La₈Sb₄AsTe₃ [R3̄m]
functional: r2SCAN+rVV10
EFG Vzz (As): -1.05 ×10²¹ V/m²
EFG asymmetry (As): 0.00
magnitude of the As quadrupole coupling constant: 7.90 MHz
max. NQR freq. (As): 3.95 MHz
EFG Vzz (Te): -2.02 ×10²¹ V/m²
EFG asymmetry (Te): 0.47

HoGa3 [P63/mmc]
functional: r2SCAN
D(EF): 0.34 per eV per atom